compound; space group; system; method; MLIP adsorption energy of CO at the MLIP-relaxed geometry, without DFT relaxation [eV]
HfZrNiP; P21/m; (10-1) surface; learned potential, on a structure that it relaxed and DFT didn't; -2.06
Hf2In3Mg3; P4/mmm, tetragonal; (001) facet; learned potential, on a structure that it relaxed and DFT didn't; -0.70